First-principles data

DFT-r2SCAN run on M'-lutetium orthotantalate finished: bulk modulus B0 = 134 GPa
DFT-r2SCAN run on intermetallic CeNiGa [P6̄2m] finished: bulk modulus B0 = 101 GPa
r2SCAN+rVV10 run on PbIBr (lead bromoiodide) [Pnma] finished: bulk modulus B0 = 19 GPa
DFT-r2SCAN run on intermetallic Pr₅Ru₃Al₂ [I2₁3] finished: bulk modulus B0 = 77 GPa
DFT-r2SCAN run on cesium magnesium antimonide (CsMgSb) [P4/nmm] finished: bulk modulus B0 = 19 GPa
DFT-r2SCAN run on yttrium nickel arsenide (YNiAs) [P6₃/mmc] finished: bulk modulus B0 = 118 GPa
DFT-PBE run on BeYBN [P4/nmm] finished: bulk modulus B0 = 156 GPa
DFT-r2SCAN run on ZnAl₂S₄ (zinc aluminum sulfide) [Fd3̄m] finished: bulk modulus B0 = 95 GPa